First-principles data

Lu₃AcO₆ in Cm by HSE06 → aggregate compressional wave velocity V_P 4.530 km/s, shear sound speed (polycrystalline) 2.157 km/s, Θ_D (elastic) 297.9 K